r²SCAN run on LaAlPAs in R3m (remark: doubtful) finished: electron effective mass m* = 0.95 mₑ
PBEsol run on Al3GaGeSb2Te in Cm finished: electron effective mass m* = 0.14 mₑ
OFR2 run on NaAgLiRhH6 in P3m1 finished: electron effective mass m* = 0.56 mₑ
rVV10 run on VNIBr3 in P-1 (remark: doubtful) finished: electron effective mass m* = 3.84 mₑ